{"compound": "Fe3Co5 intermetallic", "space_group": "P4/mmm", "system": "double counting: fixed, kelvin: 600", "method": "r2SCAN+DMFT at 600 K with a fixed double counting, paramagnetic", "paramagnet's gap by DMFT [eV]": 0.0, "paramagnet's largest lasting local moment along one axis by DMFT [μB]": 2.30, "largest instantaneous local moment along one axis by DMFT [μB]": 2.61}
{"compound": "Ba5Mo3Tc2O15", "space_group": "R-3m", "system": "double counting: following, bands: r2scan, kelvin: 600", "method": "r2SCAN+DMFT at 600 K, paramagnetic", "paramagnet's gap by DMFT [eV]": 0.0, "lasting local moment by DMFT [μB]": 1.64, "instantaneous local moment by DMFT [μB]": 2.27}